Simulation summary

crystal & space group & case & functional & computed band gap [eV] \\
\hline
As3 Ga7 N3 Sb1 & Imm2 & -1% uniaxial deformation along [100] & HSE06 & 0.0 \\